DFT (PBE) run on NaF3 (No. 166) finished: total magnetic moment per atom = 0.00 μB/atom
DFT (r2SCAN) run on Re5Th2Si5 (No. 38) finished: total magnetic moment per atom = 0.00 μB/atom
DFT (r2SCAN) run on TiCaSrO4 (No. 39) finished: total magnetic moment per atom = 0.00 μB/atom
r2SCAN+rVV10 run on Ir2CaO4 (No. 10) finished: total magnetic moment per atom = 0.00 μB/atom
r2SCAN+U run on VRb2O3 (No. 63) (remark: the magnetic order is undecided) finished: total magnetic moment per atom = 0.17 μB/atom
DFT (PBE) run on LuAu4 (I4/m) finished: total magnetic moment per atom = 0.00 μB/atom
r2SCAN+rVV10 run on rhombohedral Sb (No. 166) finished: total magnetic moment per atom = 0.00 μB/atom
DFT (r2SCAN) run on IrEuGe (No. 62) finished: total magnetic moment per atom = 0.00 μB/atom